Computed values

DFT (PBEsol) gives trigonal Sb2GaP2As (P3m1) a calculated density of 4.536 g/cc, a nearest-neighbor distance averaged over all atoms of 2.507 angstrom, a lattice parameter along the a axis of 3.846 angstrom, a lattice parameter c of 12.86 angstrom and an average Sb-site bond length (4 nearest neighbors) of 2.814 angstrom.
DFT (PBE) predicts that PtCdPb (P-42m) has a calculated density of 11.73 g/cc, a nearest-neighbor distance averaged over all atoms of 2.860 angstrom, a lattice parameter along the a axis of 6.646 angstrom and a lattice parameter c of 6.600 angstrom.
DFT (PBE) predicts that monoclinic HfSi3O8 (P2) has a calculated density of 6.056 g/cc, a nearest-neighbor distance averaged over all atoms of 1.793 angstrom, a lattice parameter along the a axis of 4.401 angstrom, a cell parameter along the b axis of 5.147 angstrom, a lattice parameter c of 4.742 angstrom and a conventional unit cell angle β of 94.20 deg.
DFT (PBEsol) predicts that NaAgO (P42/mmc) has a calculated density of 5.558 g/cc and a nearest-neighbor distance averaged over all atoms of 2.425 angstrom.
As measured, SiO2 (P3221) has a density of 2.65 g/cm³ (α-quartz (low quartz)) and a = 4.913, c = 5.405 Å (quartz, 298 K). DFT (PBEsol) predicts that α-quartz SiO2 (P3221) has a calculated density of 2.595 g/cc, a nearest-neighbor distance averaged over all atoms of 1.621 angstrom, a lattice parameter along the a axis of 4.947 angstrom, a lattice parameter c of 5.441 angstrom and a shortest interatomic distance involving Si of 1.621 angstrom.
Experiment gives NiFe (tetrataenite, P4/mmm) a density of 8.275 g/cm³ (calculated from cell). DFT (PBE) predicts that cubic NiFe (Pm-3m) has a calculated density of 8.207 g/cc, a nearest-neighbor distance averaged over all atoms of 2.469 angstrom, a lattice parameter along the a axis of 2.851 angstrom and an average Ni-site bond length (8 nearest neighbors) of 2.469 angstrom.
r2SCAN+D3(BJ) predicts that tetragonal Bi2OTe2 (P4/nmm) has a calculated density of 8.159 g/cc, a nearest-neighbor distance averaged over all atoms of 2.717 angstrom, a lattice parameter along the a axis of 4.197 angstrom, a lattice parameter c of 15.92 angstrom and a d_avg (Te site to first-shell neighbours) of 3.027 angstrom.
DFT (PBEsol) gives monoclinic ordered PdGe0.4Si0.6 (C2/m) a calculated density of 8.200 g/cc, a nearest-neighbor distance averaged over all atoms of 2.433 angstrom, a lattice parameter along the a axis of 12.85 angstrom, a cell parameter along the b axis of 3.881 angstrom, a lattice parameter c of 6.727 angstrom and a conventional unit cell angle β of 113.1 deg.
DFT (r2SCAN) gives orthorhombic SnSi2N4 (Imma) a calculated density of 5.551 g/cc, a nearest-neighbor distance averaged over all atoms of 1.863 angstrom, a lattice parameter along the a axis of 5.795 angstrom, a cell parameter along the b axis of 5.835 angstrom, a lattice parameter c of 8.171 angstrom and an average Sn-site bond length (6 nearest neighbors) of 2.101 angstrom.
DFT (r2SCAN) predicts that cubic mercury(II) phosphide (Pn-3m) has a calculated density of 8.798 g/cc, a nearest-neighbor distance averaged over all atoms of 2.730 angstrom, a lattice parameter along the a axis of 6.304 angstrom and an average Hg-site bond length (4 nearest neighbors) of 2.730 angstrom.
DFT (PBE) predicts that rhombohedral ordered Cd0.75Mg0.25 (R-3m) has a calculated density of 6.719 g/cc and an average Mg-site bond length (12 nearest neighbors) of 3.154 angstrom.
DFT (LDA) gives InGa2NAs2 (P3m1) a calculated density of 5.842 g/cc, a nearest-neighbor distance averaged over all atoms of 2.236 angstrom, a lattice parameter along the a axis of 3.787 angstrom, a lattice parameter c of 9.569 angstrom and an average N-site bond length (4 nearest neighbors) of 2.158 angstrom.
DFT (PBEsol) predicts that cubic ordered GaSb0.75P0.25 (P-43m) (+0.5% biaxial strain in the (001) plane) has a calculated density of 5.339 g/cc, a nearest-neighbor distance averaged over all atoms of 2.503 angstrom, a distance from phosphorus to the closest atom in its first coordination shell of 2.429 angstrom, a longest center-to-vertex distance in the P coordination polyhedron of 2.429 angstrom and an out-of-plane strain ε⊥ for the (001) orientation of -0.601 %.
Experiment gives InTe (I4/mcm) a density of 6.29 g/cm³ (298 K). PBE+D3(BJ) gives hexagonal indium monotelluride (P6_3/mmc) a calculated density of 5.681 g/cc, a nearest-neighbor distance averaged over all atoms of 2.825 angstrom, a lattice parameter along the a axis of 4.314 angstrom, a lattice parameter c of 17.59 angstrom and a shortest interatomic distance involving In of 2.789 angstrom.
DFT (PBEsol) gives Ti3GeO8 (P2) a calculated density of 4.818 g/cc, a nearest-neighbor distance averaged over all atoms of 1.877 angstrom, a lattice parameter along the a axis of 4.497 angstrom, a cell parameter along the b axis of 5.436 angstrom, a lattice parameter c of 4.854 angstrom and a conventional unit cell angle β of 90.38 deg.
When Hf (alpha, hcp, P63/mmc) is measured, the density is 13.09 g/cm³. DFT (PBE) gives fcc hafnium a calculated density of 13.20 g/cc, a nearest-neighbor distance averaged over all atoms of 3.167 angstrom, a lattice parameter along the a axis of 4.479 angstrom and a shortest interatomic distance involving Hf of 3.167 angstrom.